DFT results

AgBeCuSnTe<sub>4</sub> (I-4) / LMBJ / harmonic average of the effective mass of holes over crystal directions: 0.266 m_0
Ba<sub>2</sub>PbSe<sub>3</sub>SrTe (Pm) / vdW-DF3-opt1 (remark: doubtful) / harmonic average of the effective mass of holes over crystal directions: 0.568 m_0
Sb2Te2O7 (C2/m) / BEEF-vdW (remark: doubtful) / harmonic average of the effective mass of holes over crystal directions: 1.221 m_0
O<sub>12</sub>Pb<sub>3</sub>Sr<sub>4</sub>Zr (P-1) / mBEEF / harmonic average of the effective mass of holes over crystal directions: 1.014 m_0